First-principles data

HSE06 predicts that OsGa2 (space group Fddd, orthorhombic) has a theoretical smallest direct gap of 1.58 eV and a theoretical fundamental gap including spin–orbit effects of 1.21 eV.
HSE06 predicts that Y3ScO6 (space group R-3, rhombohedral) has a theoretical smallest direct gap of 6.22 eV and a theoretical fundamental gap including spin–orbit effects of 6.20 eV.